When Ag at the Rh/β-Si$_{3}$N$_{4}$ coincidence phase boundary, (111) plane of Rh against (0001) plane of β-Si$_{3}$N$_{4}$ (substituting for Rh 1.1 Å from the interface plane, one solute atom per 1.56 nm², matched at 25:3 surface cells, rotated by 30°, Si3N4 strained by 2% and 2%) is calculated with DFT (r2SCAN) (remark: not checked against measurements; an idealized interface, with no sites tried inside the Si3N4), the E$_{seg}$ relative to a substitutional site in bulk Rh (negative if bound) is -0.76 eV. We ran LAK on r²SCAN geometries on crystalline InGaZnO$_{4}$ (R3m) at a substitutional Ta doping level of 1.4×10²¹/cm³ (Zn-site fraction 11.1%) (crystal with Ga and Zn in separate layers, periodic array of neutral dopants, at the undoped r2SCAN lattice, site symmetry m, no spin-orbit coupling) (remark: the same calculation in HSE06 missed its lab check; another form is close in energy, and other methods may prefer it) and found that its Burstein–Moss shift ΔE$_{BM}$ (undoped host, rigid bands, same electron concentration) is 1.854 eV, its optical effective mass m*$_{opt}$ from rigidly filling the undoped host's conduction band with as many electrons is 0.627 m0 and its unscreened intraband plasma energy ħω_p of the dopant-free host with the Fermi level rigidly shifted to the same electron density is 2.45 eV. When a P atom (bonded to 4 In at 2.60 to 2.69 Å; 2.6 Å from the defect's centre; 1.6 Å into the InP from the interface) at an In dangling bond (backed by two P and one O) (charge +1; 0.6 Å into the InP from the interface) in a stack of In-terminated InP(001)/Al$_{2}$O$_{3}$ heterostructure is calculated with hybrid DFT (HSE06) (remark: one small model of the interface; the defect has rebonded away from its first site), the IAO atomic charge of phosphorus in the electronic ground state is -0.34 e. When an O atom (bonded to 3 In; 2.88 Å from the defect) at interstitial H (charge +1; as a hydroxyl; nearest metals In at 2.5 Å, Zn at 2.5 Å, In at 2.6 Å, In at 2.8 Å and In at 3.0 Å) in amorphous In-Ga-Zn oxide (In:Ga:Zn = 4:1:1) is calculated with LAK on r²SCAN geometries (remark: such values missed their lab check; a learned potential made the glass), the nuclear quadrupole coupling constant C_Q of ¹⁷O is 5.11 MHz. We ran DFT (r2SCAN) on an O atom (bonded to 1 In and 3 Ga; 2.91 Å from the defect) at an O vacancy holding one H (charge +1; as H on metal; the missing O was bonded to 3 In and 1 Ga; nearest metals Ga at 1.9 Å, In at 2.1 Å, In at 2.3 Å, In at 2.7 Å and In at 3.6 Å) in amorphous In-Ga-O with In:Ga = 1:2 (remark: such values missed their lab check; a learned potential made the glass; the sign means little, as η is near 1) and found that its nuclear quadrupole coupling constant C_Q of ¹⁷O is -4.12 MHz and its quadrupole asymmetry parameter η is 0.95. When an S atom (bonded to 3 Mo at 2.35 to 2.36 Å; 3.2 Å from the defect's centre; 1.5 Å into the monolayer MoS2 from the other interface) at an S vacancy (charge 0; 1.5 Å into the monolayer MoS2 from the interface) in a stack of a-HfO$_{2}$/1L-MoS$_{2}$ heterostructure is calculated with r²SCAN ΔSCF on HSE06+D3(BJ) geometries (remark: atoms' shifts narrowly missed their lab check; one small model of the interface), the S 2p binding energy shift with respect to the same atom without the defect is -0.07 eV. We ran DFT (PBEsol) on a Zn monomer on Ti(0001) (remark: the program warned about an electronic state) and found that its closest Ti separation at the energetically most favourable adsorption site is 2.64 Å, its perpendicular height over the clean surface's highest atom, in the most favorable site is 1.95 Å and its abs(m$_{s}$) of the adatom from Hirshfeld partitioning, lowest-energy adsorption site is 0.01 μB. When gaseous BCl2(OMe) (name: dichloro(methoxy)borane) is calculated with binary-encounter-Bethe (BEB) theory on G0W0 levels//ωB97X-D3(BJ) (remark: not checked against measurements), the electron energy at which the ionization cross section peaks is 76 eV. When the reaction Ni(iPr-dad)2* → Ni(CH3CH(CH3)NCHCHNC(CH3)CH3)(iPr-dad)* + H* on Al/Ni-terminated NiAl(110) precovered with 0.6 iPr-dad per nm² (1.64 nm² cell, iPr-dad: 1,4-diisopropyl-1,4-diazabutadiene) is calculated with optB88-vdW//rev-vdW-DF2 (remark: the same calculation in rev-vdW-DF2 missed its lab check on clean surfaces' barriers; any barrier to entering the layer is left out), the TS energy vs. gas-phase reactant is -0.71 eV. When the band of the bend of OH bonded to two Al (mixed with the bend of OH bonded to two Al and Hf; the 2nd highest in wavenumber of 3 such; 5 modes per cell) at the reacting site before the step O-H* + (O)2HfCl2* → (O)3HfCl* + HCl (earlier: HfCl4 binds at O-H and loses Cl as HCl, then the grafted group loses Cl as HCl to another O-H) on OH-terminated α-Al$_{2}$O$_{3}$(0001) with 15.3 bridging OH nm⁻² (1.4 nm² cell) is calculated with r²SCAN+rVV10, the relative contribution of the named vibration to the band is 62 %. We ran PBEsol on HSE06 geometries on the $\mathrm{Ti_{Si}}$–$\mathrm{Mg_{Si}}$ complex in 4H-SiC (4H polytype, charge 0, spin 1, on the quasi-cubic site of Si and the quasi-cubic site of Si, about C1 symmetry, nucleus: Ti with 4 C at 1.91 to 2.03 Å, part of the defect, 4.98 Å from the atom with the most spin) (remark: transition-metal guests' couplings missed their lab check; the ground state is unsure; much of the isotropic part may be the PAW potential's error; the orbital term is left out, and may be large) and found that its A$_{iso}$(⁴⁷Ti) is 0.71 MHz. When an O atom (bonded to 2 Al at 1.71 to 1.72 Å with an angle of 116°; 0.0 Å from the defect's centre; 1.1 Å into the amorphous Al2O3 from the interface) at an O dangling bond (backed by two Al) (charge -1; 1.1 Å into the amorphous Al2O3 from the interface) in a stack of a-Al$_{2}$O$_{3}$/1L-MoS$_{2}$ heterostructure is calculated with HSE06 ΔSCF on HSE06+D3(BJ) geometries (remark: atoms' shifts narrowly missed their lab check; one small model of the interface; includes a wider rearrangement of the stack; not converged with the cell's size), the oxygen 1s binding energy minus its average over the interior of the amorphous Al$_{2}$O$_{3}$ lacking the defect is -2.18 eV. We ran hybrid DFT (HSE06) on $\mathrm{W_{Al}}$ in ordered In$_{0.25}$Al$_{0.75}$P (space group P$\bar{4}$3m) (an ordered alloy) (remark: spin-orbit coupling matters here, and is left out; less sure for a partly filled d or f shell; the host's gap may be too narrow) and found that its charge-state transition level (1+/0) referenced to the VBM is 1.44 eV, its donor ionization energy (1+/0) is 0.97 eV, its acceptor ionization energy (0/1−) is 2.11 eV and its charge-state transition level (0/1−) under the CBM is 0.30 eV. We ran r²SCAN on r²SCAN+rVV10 geometries on a C atom (in C2H5; bonded to 3 H and C, and to Ta of the surface) of reacted ZnEt2 (split into C2H5Zn (on Ta) and C2H5 (on Ta)) on uncovered (110) face of tantalum (coverage 0.81 per nm²) (remark: other products may be lower) and found that its ground-state Bader charge of C is -0.09 e, its Bader charge of C with the core hole (hole charge included) is -1.13 e and its number of electrons gained by the adsorbate on core-hole formation from Bader analysis, which overestimates the charge transfer is 0.58. We ran HISS on $\mathrm{As_{i}}$ in zinc-blende GaAs (space group F$\bar{4}$3m) (net spin 1 μB at charge 0 and 0 μB at charge -1, in a metastable form at charge 0) (remark: from an extrapolated curve; such barriers missed their lab check, and real ones can be far lower) and found that its E$_{b}$,p (classical, CC diagram, q = -1 before capture) is 1.28 eV. When the step along [1-12] on the (110) surface of Rh (space group Fm-3m) (unreconstructed, one layer high, from the vicinal (13 11 -1) surface with terraces 13.1 Å wide) is calculated with DFT (PBEsol), the decrease in step formation energy per step period upon structural relaxation is 23 meV, the number of extra broken bonds per step period relative to the terraces (3.20 Å cutoff) is 1, the period along the step edge is 4.62 Å and the h$_{step}$ is 1.33 Å. We ran r²SCAN on r²SCAN+rVV10 geometries on the reaction Nb-O + CH3OH → Nb-OCH3 + H-O of one molecule with one Nb-O bond in vitreous Nb$_{2}$O$_{5}$ (at one 2.15 Å bond picked as typical, with the attacked Nb bonded to 6 O, and the leaving O to 3 Nb at angles of 118° and 131° to the bond) (remark: barely checked against measurements; a learned potential made the glass; other bonds change too; probably about 0.2 eV too low, to judge by coupled cluster on molecules; the search is unsure in glasses with a metal; includes the molecule's move from another atom, where it may react more easily; the attacked bond doesn't fully break) and found that its E$_{TS}$ − E(lowest state of the molecule beside the bond) is 1.44 eV. We ran transition-state theory on HSE06-D3(BJ)//r²SCAN+rVV10 on the etch step (*Ge)(*GeH)2Ge(OCH3) + HF(g) → (*Ge)(*GeH)GeF(OCH3) + *GeH2 (HF breaking the Ge-Ge chain bond) on Ge(110), with one H on each top Ge atom (1.36 nm² cell) (remark: r2SCAN+rVV10 missed its lab check on barriers) and found that its log10 of the rate of passage through the TS in s⁻¹ per free site from the gas-phase reactant at 1 Torr and 25 °C is -27.7, its log10 of the rate of passage through the TS in s⁻¹ per free site from the gas-phase reactant at 1 Torr and 250 °C is -14.6, its log10 of the rate of passage through the TS in s⁻¹ per free site from the gas-phase reactant at 1 Torr and 600 °C is -7.5, its log₁₀ of the surface reaction rate constant k (s⁻¹) from the adsorbed state at 25 °C is -25.0, its log₁₀ of the surface reaction rate constant k (s⁻¹) from the adsorbed state at 250 °C is -8.8 and its log₁₀ of the surface reaction rate constant k (s⁻¹) from the adsorbed state at 600 °C is -0.2. We ran hybrid DFT (HSE06) on $\mathrm{B_{N}}$ in zinc-blende BN (net spin 1 μB at charge +1 and 2 μB at charge 0) (remark: the spin is unsure; such energies were too low in their lab check) and found that its E$_{em}$^vert (e⁻ capture, initial q = +1) is 3.15 eV, its E$_{opt}$ (vertical), electron photoionization to the conduction band from charge 0 is 5.27 eV, its vertical PL energy, valence band hole captured by the defect at q = 0 is 0.52 eV and its vertical photoionisation energy for hole release from charge state +1 is 2.64 eV. We ran rev-vdW-DF2 on r²SCAN+rVV10 geometries on one Se atom on free-standing monolayer h-BN with a single B vacancy whose 3 rim atoms are replaced by O (remark: barely checked against measurements) and found that its binding energy at the most stable site (relative to the free atom, positive if bound) is 0.70 eV and its ΔE vs a pristine-sheet adatom (deepest site) is -0.03 eV. We ran DFT (PBEsol) on In (space group I4/mmm) (body-centred tetragonal structure, in shear on (011) along [1-11], other stresses relaxed) (remark: not checked against measurements; in r2SCAN the structure is unstable, or nearly so, even before it's strained; so low a stress is rough, and there may be a later peak; the functionals may not fail in the same way; earlier instabilities weren't tested) and found that its engineering shear strain γ$_{m}$ corresponding to the stress maximum is 17.5 %. We ran HSE06-D3//r²SCAN+rVV10 on ClF3 adsorbed on hydroxylated monoclinic HfO2(001), with 7.6 bridging OH per nm² (coverage 0.95 per nm², reacted: split into F2Cl (on Hf and O) and F (on Hf), 1 Cl-F bond opened) (remark: not checked against measurements; other products may be lower) and found that its reactive adsorption energy from the gas (negative if exothermic) is -2.48 eV. We ran r²SCAN with semicore states on a Ga atom (bonded to 4 O at 1.82 to 1.88 Å) in amorphous Ga-Zn-O with Ga:Zn = 1:2 (defect-free, quenched sample 5) (remark: such values missed their lab check; a learned potential made the glass) and found that its C_Q(⁷¹Ga) is 14.6 MHz. When the Si–N bond-breaking reaction of Si(NH$_{2}$)$_{2}$(OH)-NH$_{2}$ (a cluster representing silicon nitride) with HF and H$_{3}$PO$_{4}$ in water (3 further explicit waters, etchant at 1 mol/L, its parts already together, associative path) is calculated with ωB97M-V/SMD//B3LYP-D4 (remark: this method missed its lab check), the TS3 electronic energy (H transfer, vs. free reactants) is -162.3 kJ/mol, the electronic energy ΔE of the fourth reaction intermediate (adduct) referenced to infinitely separated reactants is -164.4 kJ/mol, the electronic energy of the fourth transition state relative to the separated reactants (Si-O forms) is -136.3 kJ/mol, the relative electronic energy of adduct IM5 (separated reactants as zero) is -193.8 kJ/mol, the electronic energy of the fifth transition state relative to the separated reactants (2 H transfers) is -186.5 kJ/mol and the electronic energy of the sixth intermediate relative to the separated reactants (adduct) is -230.9 kJ/mol.